DFT results

TiZr2Ru4Ge2Si2 [Immm] | PET-OMAD-S (machine-learned potential) (remark: without LO-TO splitting) | highest Γ-point phonon frequency: 439 1/cm
USAs [P4/nmm] | PET-OMat-S (machine-learned potential) (remark: without LO-TO splitting) | highest Γ-point phonon frequency: 273 1/cm
NbSiC₂ [P6₃mc] | PET-OMAD-S (machine-learned potential) (remark: without LO-TO splitting) | highest Γ-point phonon frequency: 719 1/cm
CsCdCO3H [P-6m2] | PBEsol (remark: without LO-TO splitting) | highest Γ-point phonon frequency: 1420 1/cm